Task: estimate the r²SCAN with HSE06 band edges result for O vacancy in CaGeO3 (P-1) (site 2i at 0.36 0.88 0.62) (remark: further charges may be stable).
Answer: zero phonon line (electron capture at charge +2) 2.87 eV, relaxation energy (electron capture at charge +2) 2.26 eV, mean phonon energy (electron capture at charge +2) 19 meV, lower bound on the Huang Rhys factor (electron capture at charge +2) 122.1 and classical barrier to nonradiative capture (electron capture at charge +2) 0.04 eV